Calculated properties

As measured, Bi2GeTe4 (R-3m) has a band gap of 0.2 eV (0 K).
Task: estimate the GW (G0W0@r2SCAN) result for rhombohedral Bi2GeTe4 (space group R-3m, no. 166).
Answer: computed lowest direct bandgap 1.03 eV, spectral weight of the quasiparticle peak at the VBM 0.76 and QP renormalization factor Z_CBM 0.78

Q: What does DFT-HSE06 give for monoclinic CaHfNa2Se4 (space group P2/m, no. 10)?
A: The computed lowest direct bandgap is 1.66 eV, the computed electronic band gap E_g with SOC included is 1.58 eV and the computed lowest direct energy gap with spin–orbit effects is 1.58 eV.

Task: estimate the DFT-HSE06 result for gamma-FeHO2 (space group Cmc21, no. 36).
Answer: computed lowest direct bandgap 3.32 eV

Task: estimate the DFT-HSE06 result for orthorhombic Cs3CuS9Te (space group Cmce, no. 64).
Answer: computed lowest direct bandgap 2.36 eV, computed electronic band gap E_g with SOC included 2.34 eV and computed lowest direct energy gap with spin–orbit effects 2.34 eV

Q: What does DFT-HSE06 give for Sr2CrZrO6 (space group I4/m)?
A: The computed lowest direct bandgap is 1.95 eV.

Task: estimate the DFT-HSE06 result for monoclinic HoNa2PmSe4 (space group P2/m, no. 10) (remark: 4f levels left out).
Answer: computed lowest direct bandgap 2.54 eV

Task: estimate the r2SCAN+rVV10 result for K2BaMgSb2 (space group Pmc21).
Answer: computed lowest direct bandgap 1.02 eV and computed electronic band gap E_g with SOC included 0.84 eV

Q: What does DFT-HSE06 give for monoclinic KO6Rb4Re (space group C2/m, no. 12)?
A: The computed lowest direct bandgap is 3.75 eV, the computed electronic band gap E_g with SOC included is 3.65 eV and the computed lowest direct energy gap with spin–orbit effects is 3.69 eV.